First-principles data

formula  space group  case  functional  remark  result
ScIn2AlN4  P4mm, tetragonal  -  optB88-vdW  doubtful: it includes the strain energy of another functional's geometry  ΔH_f -0.86 eV atom⁻¹
CrMnP2O8  P21/m  -  PBE+U  -  magnetic moment 0.58 μB per atom
SiGe  C2/m, monoclinic  -  GFN1-xTB (tight binding)  -  bulk modulus K 77 GPa
Ti4PtNi3Si4  Pm, monoclinic  biaxial ε_∥ = +1.2%, (001) plane  CHGNet 0.3.0 (machine-learned potential)  -  strain energy E_s 1.398 meV/atom; half-trace of the in-plane stress tensor (compression negative) 1.272 GPa
MgZn2O3  C222, orthorhombic  -  rigid-ion Morse (force field)  -  energy relative to the I-4m2 ordering -0.180 meV/atom
Hf2CuAl3  Cm, monoclinic  biaxial ε_∥ = -2%, (001) plane  GGA-PBEsol  -  a-axis lattice constant 9.513 Å; lattice constant b 4.204 Å; c lattice constant 6.246 Å; calculated density 8.562 g/cm3; mean nearest-neighbor separation 2.566 Å; shortest Al–X distance (X in the first shell) 2.395 Å
AsI3  -  2D form  HSE06@PBE  -  calculated direct band gap 2.936 eV
Zr3Ni5Si8  Pmm2  at 2 GPa  LDA  -  mean density of states in a window of roughly ±0.4 eV centred on E_F 0.488 states/eV per atom